{"formula": "rhombohedral Ga3AlO6", "sg": "R-3", "xc": "r²SCAN", "formation energy per atom [eV/atom]": -2.4}
{"formula": "RuIrBe2GaGe", "sg": "P4mm", "xc": "r²SCAN", "formation energy per atom [eV/atom]": -0.4}
{"formula": "monoclinic K3Na2AlGe2S8", "sg": "C2", "xc": "r²SCAN", "formation energy per atom [eV/atom]": -1.1}
{"formula": "rhombohedral K4TaNb3(BO3)8", "sg": "R-3", "case": "no spin", "xc": "r²SCAN", "formation energy per atom [eV/atom]": -2.7}